{"formula": "KMnBr6", "sg": "#148", "xc": "DFT-PBEsol", "DOS within ~0.2 eV of EF [states/eV per atom]": 0.903, "spin polarisation near the Fermi level [%]": -0.76, "largest atomic spin magnetic moment [μB]": 2.897}
{"formula": "CrPt6Bi", "sg": "#123", "xc": "DFT (LDA)", "calculated VBM–CBM gap [eV]": 0.00}
{"formula": "Pd6PbSb", "sg": "Cm", "xc": "TM", "DOS within ~0.4 eV of EF [states/eV per atom]": 0.451}
{"formula": "Fe2CoMn3", "sg": "#10", "case": "-1.5% biaxial strain in the (010) plane, other dimensions held", "xc": "optB86b-vdW", "net spin moment [μB per atom]": 0.00}